Simulation summary

| Compound | Space group | System | Functional | Remark | Result | lab value |
|---|---|---|---|---|---|---|
| bcc wolfram | - | - | optB86b-vdW | - | electronic DOS in a window of about ±0.2 eV centered on the Fermi energy 0.456 states/eV per atom; Fermi velocity averaged over the Fermi surface 8.258 10⁵ m/s | - |
| Ga2AlPAs2 | No. 44 | - | HSE06@PBE | - | calculated Eg 2.05 eV | - |
| Fe | Fm-3m | (111) surface, 7.9 Å film | MEAM (force field) | - | surface energy γ 2.06 J/m² | Fe (δ, Im-3m): mean surface energy 2.08 J/m² (at the melting point) |
| hcp Pb | P63/mmc | (0001) surface, 5.8 Å film | PBEsol | doubtful: it includes the strain energy of another functional's geometry | surface energy γ 0.29 J/m² | Pb (Fm-3m): mean surface energy 0.56 J/m² (generally measured just below the melting point) |
| ordered Sn0.5Si0.5O2 | No. 113 | - | r²SCAN+D3(BJ)-ATM | doubtful: it includes the strain energy of another functional's geometry | ΔHf -2.31 eV atom⁻¹ | - |
| Ga2Ta3(1 0 0) slab | No. 127 | d_slab = 10.2 Å | PBEsol | - | electron work function 4.47 eV | - |
| ordered Mg0.5Zn0.5Cl2 | No. 12 | isolated sheet, 1-layer | PBE+D3(BJ) | - | calculated direct gap Eg,dir 4.828 eV | - |
| yttrium orthotantalate | No. 119 | neutral missing oxygen atom (V_O) (next to 2 Ta), calculated in a cell of 30 atoms | B3LYP | - | calculated largest Eg near the Fermi energy 3.494 eV; calculated HOMO-LUMO gap 1.023 eV; total spin moment ms of the cell 0.011 μ_B; maximum spin magnetic moment on a single atom 0.001 μ_B | undoped YTaO4 (phase not stated): optical gap 5.0 eV (luminescence excitation spectrum) |
| sodium iodide | - | slab model of the (110) surface, t ≈ 11 Å, outermost Na atoms replaced with Ag | HSE06@PBE | - | valence band maximum below the vacuum level 6.92 eV | - |
| LaYSc2O6(0 1 0) slab | No. 8 | d_slab = 6.9 Å | LDA | doubtful: it includes the strain energy of another functional's geometry | surface energy γ 1.40 J/m² | - |
| ordered Zr0.25Ti0.75 | No. 194 | - | PBE | doubtful: it includes the strain energy of another functional's geometry | ΔHf 0.04 eV atom⁻¹ | - |
| InGa2PAs2 | No. 44 | - | r²SCAN | - | lattice parameter a 4.058 Å; length of lattice vector b 12.14 Å; c lattice constant 5.758 Å; ρ_calc 5.093 g/cc; mean nearest-neighbour distance 2.423 Å; shortest nearest-neighbor distance 2.362 Å | - |
| germanium disulphide | No. 122 | neutral sulfur on the germanium site (S_Ge), Ge-rich case, periodic cell with 24 atoms | PBE | - | formation energy 3.73 eV | - |
| CaBiS2F | P4/nmm | sheet, 1 layer | PBE+D3(BJ) | - | effective mass of electrons 0.11 mₑ | - |
| Co2CuAl | No. 15 | - | optB86b-vdW | doubtful: it includes the strain energy of another functional's geometry | ΔHf -0.10 eV atom⁻¹ | - |
| ordered YTa0.5Nb0.5O4 | No. 3 | nitrogen-for-oxygen substitution (N_O) (site 3 of 4), doped with 12.5% nitrogen | r²SCAN | - | lattice parameter a 5.068 Å; length of lattice vector b 5.427 Å; c lattice constant 5.472 Å; ⟨dNN⟩ at the dopant site 1.978 Å; ΔV_atom/V_atom 1.647 % | - |
| ZnCuF4 | No. 140 | - | r²SCAN | - | maximum spin magnetic moment on a single atom 0.771 μ_B | - |
| ordered In0.75Ga0.25Se0.5S0.5 | No. 6 | - | PBE+D3(BJ) | - | V/N 26.5 Å³/atom | - |
| NbVN2 | No. 25 | neutral niobium on the vanadium site (Nb_V), relative to the pure elements, supercell of 32 atoms | r²SCAN | - | formation energy -0.02 eV | - |
| ScTaMo4 | F-43m | neutral Mo vacancy, 24-atom cell, from the pure elements | PBE | - | formation energy 2.89 eV | - |
| PdNiSi2 | No. 26 | - | PBE | doubtful: it includes the strain energy of another functional's geometry | ΔHf -0.47 eV atom⁻¹ | - |
| W3S4Se2 | Cm | sheet, 2 layers | PBE+D3(BJ) | - | cleaving energy 0.60 J/m² | - |
| 3R-WS2 | R3m | sheet, 1 layer | LDA | - | conduction band minimum below the vacuum level 4.04 eV | - |
| SrHfSb2 | No. 166 | selenium-for-antimony substitution (Se_Sb), site fraction 1/14 | LDA | doubtful: it includes the strain energy of another functional's geometry | substitutional energy -1.50 eV | - |
| HfSnO4(0 1 0) slab | No. 11 | d_slab = 6.9 Å | PBE | - | valence band maximum below the vacuum level 6.96 eV | - |
| spinel dimagnesium silicate | - | - | MACE-MPA-0 (machine-learned potential) | - | ΔHf -2.89 eV atom⁻¹ | formation enthalpy -2133 kJ/mol, or -3.1584 eV/atom (γ, 298 K) |
| FeTi2S4 | C2/m | (001) surface, 5.1 Å film | PBEsol | - | electronic DOS in a window of about ±0.2 eV centered on the Fermi energy 0.704 states/eV per atom | - |
| HfRh3 | No. 221 | scandium-for-hafnium substitution (Sc_Hf), site fraction 1/8 | PBE | - | substitutional energy 0.70 eV | - |
| Hf2ZrSnSe8 | - | sheet | PBEsol | - | ΔHf -1.03 eV atom⁻¹ | - |
| elpasolite Rb2NaYF6 | - | zirconium-for-yttrium substitution (Zr_Y), site fraction 1/4 | r²SCAN | - | total spin moment ms of the cell 0.999 μ_B; maximum spin magnetic moment on a single atom 0.755 μ_B | - |
| Fe3CoPd4Ni4 | No. 25 | - | LDA | - | electronic DOS in a window of about ±0.4 eV centered on the Fermi energy 0.968 states/eV per atom; degree of spin polarisation around EF -56.49 %; maximum spin magnetic moment on a single atom 2.985 μ_B | - |
| Ga2AlN2P | Cm | - | PBE | - | mean separation ⟨d⟩ between phosphorus and its 4 closest neighbors 2.271 Å | - |